Calculated properties

Crystal, Space group, Case, Method, Calculated band gap [eV]
AlBaSrZn, R3m, "(112̄0) slab, film 8.9 angstroms in thickness", HSE12, 0.00
ordered Zr₀.₅Ti₁.₅Ge, Fmm2, -, BLYP, 0.00